Computed values

At the transition-state theory on r²SCAN+rVV10 level, the reaction Ru(tmm)(CO)3 → Ru(tmm)(CO)2* + CO* (Ru(tmm)(CO)3 = tricarbonyl(trimethylenemethane)ruthenium) at a full inhibitor layer of 1,3-dimethylimidazol-2-ylidene (bound by IMe → C5H7N2* + ½ H2; 3.4 per nm²) on bare TiN(100) (1.78 nm² cell, gas at 10 Pa) (remark: not checked against measurements; a product has no bond to the surface, and might desorb; an unconfirmed saddle; its electronic state is in doubt; with estimated vibrations) shows a common logarithm of the rate coefficient for the reverse process (per second) at 250 °C of 6.0.